DFT results

c-silicon, substitutional As impurity adjacent to a F interstitial defect, charge +1, spin 1/2, about Cs symmetry, nucleus: Si with 4 Si at 2.34 to 2.35 Å, 5.59 Å from the atom with the most spin; DFT-HSE06 (remark: this charge is never the stable one; probably depends on the cell's size; the isotropic part lacks core polarization); isotropic part of the ²⁹Si hyperfine tensor -19.6 MHz; ²⁹Si dipolar hyperfine coupling T (A∥ = a_iso + 2T) -1.15 MHz